{"compound": "α-cristobalite SiO2(101) with 4.9 single silanols per nm²", "system": "band of the bend of OH bonded to Si (mixed with the Si-O stretch of OH bonded to Si; motion of the slab's own bonds; one mode per cell) at the reacting site before the step O-MoCl4* + H2S → O-MoCl3(SH)* + HCl (earlier: MoCl5 binds at O-H and loses Cl as HCl), 1.6 nm² cell", "method": "r²SCAN+rVV10", "fraction of the band's vibrational character from the assigned motion [%]": 61}
{"compound": "bare Ru(0001)", "system": "band of the bend of CH bonded to two C and Ru (mixed with the rock of CH3 bonded to C; the 3rd highest in wavenumber of 4 such; 2 modes per cell) at the reacting site after the step Cu(acac)2 → Cu(acac)* + acac*, 1.0 nm² cell", "method": "r²SCAN+rVV10", "remark": "the product may have lower forms", "fraction of the band's vibrational character from the assigned motion [%]": 54}
{"compound": "β-phase Si3N4 (0001) surface with areal densities of 6.0 NH2/nm² and 6.0 NH/nm²", "system": "band of the bend of CH bonded to two C and Ru (mixed with the C-C stretch of CH2 bonded to two C; the 7th highest in wavenumber of 7 such; 3 modes per cell) at the reacting site after the step Ru(chd)(CO)3 → Ru(chd)(CO)2* + CO (chd = 1,3-cyclohexadiene), cell area 1.5 nm²", "method": "r²SCAN+rVV10", "remark": "the product may have lower forms", "fraction of the band's vibrational character from the assigned motion [%]": 55}
{"compound": "clean Mo(110) surface", "system": "band of the rock of NH2 bonded to two Mo (mixed with the twist of NH2 bonded to two Mo; 2 modes per cell) at the reacting site after the step N2H4 → NH2* + NH2* (N2H4 dissociates at its N-N bond), cell area 1.1 nm²", "method": "r²SCAN+rVV10", "remark": "the product may have lower forms", "fraction of the band's vibrational character from the assigned motion [%]": 74}
{"compound": "clean Ir(111) surface", "system": "band of the skeletal bend at CH bonded to two C and Ru (mixed with the bend of CH bonded to two C and Ir; skeletal bend at Ru bonded to five C and three Ir; the higher in wavenumber of 2 such; 2 modes per cell) at the reacting site after the step RuCp2 → Ru(C5H5)* + C5H5*, cell area 1.0 nm²", "method": "r²SCAN+rVV10", "remark": "the product may have lower forms", "fraction of the band's vibrational character from the assigned motion [%]": 39}